Simulation summary

SiF(OSiH3)3 + H2O2 reaction yielding SiF(OOH)(OSiH3)2 + SiH3(OH) in water, 1 molar in pure water, molecules treated as undissociated, explicit solvent omitted; ωB97M-V/C-PCM//B3LYP-D4 (remark: checked against only a few measurements); free energy of reaction ΔG_r (T = 25 °C): 35.1 kJ mol⁻¹